Within r2SCAN+SOC, Ti₂Zr₂MoC₅ (R3m, No. 160) is found to have a density of states within about 0.4 eV of the Fermi energy of 0.243 states/eV per atom.
Within r2SCAN meta-GGA, LaTi₂FeO₆ (R3, No. 146) is found to have a density of states within about 0.4 eV of the Fermi energy of 0.443 states/eV per atom, a spin polarization around the Fermi energy of -86.90 % and a largest on-site spin moment of 3.517 μ_B.
Within r2SCAN+SOC, Hf₃AlN₂ (P6₃/mmc, No. 194) is found to have a density of states within about 0.4 eV of the Fermi energy of 0.339 states/eV per atom.
Within r2SCAN+D3(BJ)-ATM, substitutional B on the N site (next to 6 V) in NbVN₂ (P6̄m2, No. 187) (on 1 of 24 sublattice sites) is found to have a density of states within about 0.4 eV of the Fermi energy of 0.353 states/eV per atom.
Substitutional Mg on the Ti site in C54 TiSi₂ (Mg doping level: 25%) was studied in WC (remark: doubtful: the average over energy may be far from the value at the Fermi level itself, and can even change the other way), where its density of states within about 0.4 eV of the Fermi energy equals 0.371 states/eV per atom.
Within r2SCAN+rVV10, NbVMo₃ (C2/c, No. 15) is found to have a density of states within about 0.4 eV of the Fermi energy of 0.595 states/eV per atom.
Within BEEF-vdW, substitutional Ga on the B site in Fe₂B (I4/mcm, No. 140) (Ga doping level: 25%) is found to have a density of states within about 0.4 eV of the Fermi energy of 0.705 states/eV per atom, a spin polarization around the Fermi energy of -41.28 %, a M_tot per cell of 17.14 μ_B and a largest on-site spin moment of 2.223 μ_B.
Within optB88-vdW, NiPtBi₂O₈ (P2/m, No. 10) is found to have a density of states within about 0.4 eV of the Fermi energy of 0.296 states/eV per atom, a spin polarization around the Fermi energy of -4.57 % and a largest on-site spin moment of 1.143 μ_B.
Ti₃PtSe₆ (R3̄, No. 148) was studied in vdW-DF2 (remark: doubtful: the average over energy may be far from the value at the Fermi level itself, and can even change the other way), where its density of states within about 0.4 eV of the Fermi energy equals 0.584 states/eV per atom.
Within r2SCAN meta-GGA, Nb₅Pt (P1̄, No. 2) is found to have a density of states within about 0.4 eV of the Fermi energy of 0.773 states/eV per atom, a G_VRH of 61.92 GPa, a Young's modulus E in the Hill approximation of 168.3 GPa, a Poisson's ratio (Voigt–Reuss–Hill average) of 0.359, a speed of sound (longitudinal, polycrystalline) of 5.199 km s⁻¹ and a polycrystalline transverse sound velocity of 2.437 km s⁻¹.
Within HSE06 hybrid DFT, a neutral N interstitial in NbN (P-62m) (36-atom cell) is found to have a density of states within about 0.4 eV of the Fermi energy of 0.075 states/eV per atom.
Within HSE12s, Ti₂Ir₂Sn (P4/mbm, No. 127) is found to have a density of states within about 0.4 eV of the Fermi energy of 0.241 states/eV per atom.